Calculated properties

According to TPSS, Ni2Si2Ti (space group I4/mmm) has a formation energy of -0.7 eV/atom.
According to SCAN+rVV10, Cd2MgTe4Zn (space group P-42m) has a formation energy of -0.6 eV/atom.
At the DFT-r2SCAN level, Ag4BaSb2 (space group P42/mnm) shows a formation energy of -0.4 eV/atom.
At the DFT-PBEsol level, CoHfPt2 (space group P4/mmm) shows a formation energy of -0.9 eV/atom.
According to mBEEF, Al4As5In4N2P (space group Cm) (remark: doubtful: it includes the strain energy of another functional's geometry) has a formation energy of -0.4 eV/atom.
According to PET-MAD-S 1.6 (machine-learned potential), GeS2 (space group Fdd2) (remark: doubtful: it relaxed to a cell whose proportions differ from the given one's by over 8%) has a formation energy of -0.4 eV/atom. When GeS2 (phase not stated) is measured, the formation enthalpy is -125.4 kJ/mol (298 K).
At the DFT-HSE06 level, CMn2ScSi2Y (space group Cm) (remark: doubtful: it includes the strain energy of another functional's geometry) shows a formation energy of -0.3 eV/atom.
According to DFT-r2SCAN, CdS3TeZn3 (space group Imm2) has a formation energy of -0.8 eV/atom.
At the DFT-PBEsol level, CdS2TeZn2 (space group Imm2) shows a formation energy of -0.6 eV/atom.
According to DFT-PBEsol, Ag3RbSe2 (space group P-3m1) has a formation energy of -0.4 eV/atom.
At the PET-OMat-S (machine-learned potential) level, Ga2Al3As3Sb2 (space group Imm2) shows a formation energy of -0.3 eV/atom.
At the optB86b-vdW level, Ag4Au3 (space group C2/m) (remark: doubtful: it includes the strain energy of another functional's geometry) shows a formation energy of 0.0 eV/atom.
According to DFT (LDA), cubic ILi (remark: doubtful: it includes the strain energy of another functional's geometry) has a formation energy of -1.5 eV/atom. In the lab, it shows a formation enthalpy of -271.1 kJ/mol (NaCl type, 298 K).
At the DFT-r2SCAN level, PSc3 (space group Pnma) shows a formation energy of -0.9 eV/atom.
According to r2SCAN+D3(BJ), tetragonal antiperovskite ClHLi2O has a formation energy of -1.9 eV/atom.
According to PET-OMAD-S (machine-learned potential), K2HfH6 (space group P-62m) has a formation energy of -0.4 eV/atom.
According to DFT-HSE06, Ag5F8La (space group I-4m2) (remark: doubtful: it includes the strain energy of another functional's geometry) has a formation energy of -2.0 eV/atom.
According to DFT-r2SCAN, Al4PtSi (space group R-3m) has a formation energy of -0.5 eV/atom.
At the DFT-PBEsol level, AgAu2GeSr (space group Imm2) shows a formation energy of -0.4 eV/atom.
At the DFT-PBEsol level, AlC4Ga3Lu4 (space group Cm) shows a formation energy of -0.4 eV/atom.
At the SevenNet-l3i5 (machine-learned potential) level, FLaPRh (space group P4/nmm) shows a formation energy of -1.9 eV/atom.
According to PET-OMat-S+D3(BJ) (machine-learned potential), BrClTi (space group Cm) has a formation energy of -1.6 eV/atom.
At the DFT (LDA) level, orthorhombic AgAlO2 (remark: doubtful: it includes the strain energy of another functional's geometry) shows a formation energy of -2.1 eV/atom.
At the DFT-r2SCAN level, Al7Co6Ga (space group Pm) shows a formation energy of -0.4 eV/atom.
According to N12, CaNRh (space group P4/mmm) (remark: doubtful: it includes the strain energy of another functional's geometry) has a formation energy of -0.5 eV/atom.
According to SevenNet-0+D3(BJ) (machine-learned potential), cubic AlH6K2Li has a formation energy of -0.4 eV/atom.
At the DFT-r2SCAN level, HfSSe3Ta (space group Pm) (remark: doubtful: it includes the strain energy of another functional's geometry) shows a formation energy of -1.3 eV/atom.
At the DFT-HSE06 level, BeAg2SiSe4 (space group I-4) shows a formation energy of -0.5 eV/atom.
At the r2SCAN+rVV10 level, SrSbO2Cl (space group P21/m) shows a formation energy of -2.3 eV/atom.
According to DFT-HSE06, Cs2SnCl4Br2 (space group I4/mmm) has a formation energy of -1.6 eV/atom.
According to DFT-PBEsol, CaRhSi (space group P4/nmm) has a formation energy of -0.9 eV/atom.
According to DFT-r2SCAN, Au2PrSi2 (space group I4/mmm) (remark: doubtful: it includes the strain energy of another functional's geometry) has a formation energy of -0.7 eV/atom.